Calculated properties

Q: What does r²SCAN+U give for Sr3CoFeO5 [Cm]?
A: The bulk modulus is 109 GPa.

Q: What does r2SCAN meta-GGA give for ZrTiMnFe3 [R3m]?
A: The bulk modulus is 136 GPa.

Task: estimate the r²SCAN+rVV10 result for NiN2O2F4 [P21/c].
Answer: bulk modulus 46 GPa

Task: estimate the r2SCAN meta-GGA result for Ti2Mn3Fe [P63/mmc].
Answer: bulk modulus 123 GPa